DFT results

Ge1 O8 Si1 Sn1 Zr1 [P1] / MACE-MPA-0 (machine-learned potential) (remark: doubtful: the cell and its end members may not have kept one structure) / energy relative to the composition-weighted average of Sn₂GeSiO₈ and Zr₂GeSiO₈ in their C2 forms 9.904 meV per atom